[LAK on r2SCAN geometries] amorphous InGaZnO4 of low density (4.75 g/cm³), Zn atom (bonded to 3 O; to 4 O without the defect; 3.85 Å from the defect) at an O vacancy (charge 0; the missing O was bonded to 1 In and 3 Zn; nearest metals Zn at 1.6 Å, In at 1.6 Å, Zn at 2.3 Å, Zn at 3.0 Å and Zn at 3.1 Å) (remark: such values missed their lab check; a learned potential made the glass; includes a lasting rearrangement of the glass): C_Q (e²qQ/h) of ⁶⁷Zn = 62.4 MHz